First-principles data

With r2SCAN, we obtain for HfTiC2 [C2/m] a min. C–1NN distance of 2.192 Å and a longest C–X distance (X = first-shell neighbor) of 2.306 Å.
Calculations on SrC2N2Se2 [No. 15] with PBEsol yield a min. C–1NN distance of 1.188 Å and a longest C–X distance (X = first-shell neighbor) of 1.188 Å.
With r2SCAN, we obtain for Ge3C [P2/m] a min. C–1NN distance of 1.510 Å and a longest C–X distance (X = first-shell neighbor) of 1.510 Å.
With PBE, we obtain for Nb4SiCN2 [C2/m] a min. C–1NN distance of 2.128 Å and a longest C–X distance (X = first-shell neighbor) of 2.229 Å.